HfZr$_{5}$GaSb$_{2}$ [Amm2, no. 38], (001) plane strained biaxially by -3%, remaining dimensions unchanged
functional: HISS+SOC
average DOS within approximately ±0.2 eV of the Fermi level: 0.252 states/eV per atom

CaMg$_{3}$La$_{2}$Pt$_{4}$ [C222, no. 21]
functional: DFT-LDA
average DOS within approximately ±0.2 eV of the Fermi level: 0.510 states/eV per atom

NiCuSn [Imma, no. 74], under 4.5 GPa pressure
functional: optB88-vdW
average DOS within approximately ±0.2 eV of the Fermi level: 0.570 states/eV per atom

HfZr$_{2}$CoNi$_{2}$Al$_{3}$ [Amm2, no. 38], (001) biaxial strain, ε = +1%
functional: GGA-PBEsol
average DOS within approximately ±0.2 eV of the Fermi level: 0.705 states/eV per atom
energy difference ΔE with respect to the unstrained lattice: 2.126 meV/atom
mean in-plane stress σ$_{∥}$ (positive = tensile): 2.220 GPa

BaCd2Pd [Cmcm]
functional: GGA-PBEsol
remark: doubtful: the k-mesh, or the interpolation on it, may be too coarse
average DOS within approximately ±0.2 eV of the Fermi level: 0.476 states/eV per atom

Pt$_{3}$Ag$_{7}$ [C2/m, no. 12]
functional: HSE
average DOS within approximately ±0.2 eV of the Fermi level: 0.246 states/eV per atom

In3B2Sb3P2 [C2/m]
functional: MGGAC
remark: doubtful
average DOS within approximately ±0.2 eV of the Fermi level: 0.425 states/eV per atom

Ba$_{2}$Ga$_{3}$Al$_{4}$Ge [P-4m2, no. 115], (001) biaxial strain, ε = +4.5%
functional: HSE
average DOS within approximately ±0.2 eV of the Fermi level: 0.256 states/eV per atom
mean in-plane stress σ$_{∥}$ (positive = tensile): 4.058 GPa

Co3Fe [P63/mmc]
functional: GGA-PBEsol
average DOS within approximately ±0.2 eV of the Fermi level: 1.178 states/eV per atom
spin polarization around the Fermi energy: -55.43 %
maximum atom-resolved spin moment: 2.441 μB
magnetocrystalline anisotropy energy (positive for an easy axis): -0.208 meV/atom
uniaxial magnetocrystalline anisotropy constant K$_{u}$ (positive for easy axis): -3.148 MJ/m³
orbital part of the moment on the most strongly magnetic element: 0.052 μB

LaPtGe$_{2}$ [Cmcm, no. 63]
functional: WC
average DOS within approximately ±0.2 eV of the Fermi level: 0.362 states/eV per atom

CrCoPt$_{2}$ [P4/mmm, no. 123]
functional: HSE
average DOS within approximately ±0.2 eV of the Fermi level: 0.503 states/eV per atom
spin polarization around the Fermi energy: 32.04 %
maximum atom-resolved spin moment: 3.451 μB

Co$_{6}$AgCu [C2/m, no. 12]
functional: WC
average DOS within approximately ±0.2 eV of the Fermi level: 1.226 states/eV per atom
spin polarization around the Fermi energy: -75.38 %
maximum atom-resolved spin moment: 1.675 μB